Computed values

We ran DFT-r2SCAN on a neutral In-site vacancy (site 2 of 4) in In₄Ga₃P₆As in Imm2 (28 atoms per supercell) (remark: doubtful: the moment doesn't fit the electron count, so bands are partly filled on this k-mesh) and found that its net spin moment of the cell is 1.344 μB and its largest spin moment on one atom is 0.222 μB.

When a (010) film of CaNiAl (about 8 Å thick (on the ordered crystal's own axes), with Co for the outermost Ni) is calculated with HSEsol, the net magnetic moment is 0.26 μB/atom.